DFT results

cubic BN, B antisite on the N site, charge -1, spin 1/2, about C3v symmetry, nucleus: B with 4 B at 1.60 to 1.73 Å, part of the defect and with the most spin / DD-PBE0 on HSE06 geometries / a_iso(¹¹B) 2.34 MHz / A_dip(¹¹B) (A∥ = A_iso + 2A_dip) 32.1 MHz / e²qQ/h for ¹¹B 3.73 MHz / net spin within the atom's Voronoi cell 0.346 electrons